Calculated properties

Task: estimate the DFT-r2SCAN result for La3FeRu2Co6 [C2/m].
Answer: mean distance from Ru to its 6 nearest neighbours 2.424 Å and mean distance from Fe to its 6 nearest neighbours 2.415 Å